r2SCAN+rVV10 run on GaN(10-10) with coadsorbed OH (one on each surface Ga) and H (one on each surface N), etch step *Ga + *OH + HCl(g) + H2O(g) → *Ga-Cl + H2O(g) + H2O(g) (HCl turning OH into H2O, with H2O as the proton's relay), supercell cross-section 0.99 nm² finished: length of the new gallium–chlorine bond in the reaction product = 2.20 angstrom
r2SCAN+rVV10 run on amorphous InGaZnO4 surface with 6.9 OH nm⁻², etch step *Ga + *OH + HCl(g) → *Ga-Cl + H2O(g) (HCl turning OH into H2O, with its Cl going to Ga), 1.16 nm^2 surface supercell (remark: one patch of a glass that a learned potential made; the surface is metastable, as it has a lower form) finished: r(Ga–Cl) for the newly formed bond, product = 2.15 angstrom